{"compound": "OsAl", "space_group": "Pm3̄m", "system": "H interstitial defect (Hᵢ), most stable site, H next to 2 Os and 2 Al", "method": "r2SCAN meta-GGA", "shortest H-Os distance [Å]": 1.70, "shortest H-Al distance [Å]": 1.84, "distance of H from the nearest ideal Os site [Å]": 1.63}
{"compound": "Os (osmium)", "space_group": "P6₃/mmc", "system": "vacancy-trapped hydrogen, H next to 3 Os", "method": "r2SCAN meta-GGA", "shortest H-Os distance [Å]": 1.87, "distance of H from the nearest ideal Os site (a vacated one) [Å]": 1.19}